We ran HSE06 on the (112̄0) BaNiO₃ surface (P6₃mc, no. 186) (5.6 Å thick film) and found that its valence band maximum below the vacuum level is 6.1 eV.
When the (010) SbGaS₂Te surface (Cc, no. 9) (18.6 Å thick film) is calculated with PBEsol, the valence band maximum below the vacuum level is 5.3 eV.
We ran r2SCAN+rVV10 on the (112̄0) ordered Si₀.₅Sn₀.₅ surface (P6₃mc, no. 186) (8.4-Å-thick slab passivated with hydrogen) and found that its valence band maximum below the vacuum level is 4.9 eV.
We ran optB86b-vdW on a (010) film of Mg2BN2Br (about 10 Å thick, with Ga for the outermost B) and found that its valence band maximum below the vacuum level is 5.1 eV.
When the (010) Sr₃Cu₂O₅ surface (Immm, no. 71) (7.8 Å thick film) is calculated with PBEsol, the valence band maximum below the vacuum level is 3.7 eV.
We ran HSE06 on the (100) CsAuSe₃ surface (C2/c, no. 15) (9.1 Å thick film) and found that its valence band maximum below the vacuum level is 5.2 eV.
When the (010) surface of Mg2Cd3STe4 (Cm) (6.7 Å film) is calculated with HISS+SOC, the valence band maximum below the vacuum level is 6.1 eV.
When a sheet of AlSCl is calculated with LDA (remark: doubtful), the valence band maximum below the vacuum level is 7.7 eV.
We ran GAM on the (010) surface of Cd2ZnS3 (Pmn21) (12.1 Å film) and found that its valence band maximum below the vacuum level is 6.0 eV.
When the (112̄0) CaHgBr₂ surface (R3̄m, no. 166) (4.1 Å thick film) is calculated with r2SCAN+SOC, the valence band maximum below the vacuum level is 6.0 eV.
When the (112̄0) RbCeSe₂ surface (R3̄m, no. 166) (4.3 Å thick film) is calculated with MS1, the valence band maximum below the vacuum level is 3.4 eV.
When the (112̄0) InScO₃ surface (R3m, no. 160) (3.4 Å thick film) is calculated with HSE06, the valence band maximum below the vacuum level is 6.7 eV.
We ran r²SCAN on the (110) double perovskite Ba₂CdTeO₆ surface (11.8 Å thick film) and found that its valence band maximum below the vacuum level is 5.9 eV.
When a (001)-oriented film of LuVO₄ (thickness t ≈ 8 Å (ordered-cell indices)) is calculated with HSE06, the valence band maximum below the vacuum level is 8.4 eV.
We ran PBEsol on a two-dimensional structure of RhBr₃ and found that its valence band maximum below the vacuum level is 6.0 eV.
We ran HSE06 on the (010) surface of YMoN3 (P21/m) (5.4 Å film) and found that its valence band maximum below the vacuum level is 4.7 eV.
When the (101̄0) Li₃YAs₂ surface (P3̄m1, no. 164) (10.9 Å thick film) is calculated with LDA, the valence band maximum below the vacuum level is 4.0 eV.
We ran HSE06 on the (112̄0) BaGaGeH surface (P3m1, no. 156) (8.6 Å thick film) and found that its valence band maximum below the vacuum level is 3.9 eV.
When the (110) CaSbO₄ surface (P1̄, no. 2) (11.4 Å thick film) is calculated with LDA, the valence band maximum below the vacuum level is 6.3 eV.
When the (112̄0) ScCuOS surface (R3̄m, no. 166) (7.2 Å thick film) is calculated with r²SCAN, the valence band maximum below the vacuum level is 5.1 eV.
When a two-dimensional structure of C₂N₂H₅Cl (Cmc2₁, no. 36) (2 ML) is calculated with rVV10 (remark: doubtful), the valence band maximum below the vacuum level is 7.4 eV.
We ran r²SCAN on the (010) MgBe₂Te₃ surface (Cc, no. 9) (18.9 Å thick film) and found that its valence band maximum below the vacuum level is 5.5 eV.
We ran r²SCAN on the (100) surface of KNaMoO2F4 (P4/nmm) (6.0 Å film) and found that its valence band maximum below the vacuum level is 7.4 eV.
When the (112̄0) Ga₄BAs₃Sb₂ surface (R3m, no. 160) (8.0 Å thick film) is calculated with HSE06, the valence band maximum below the vacuum level is 5.1 eV.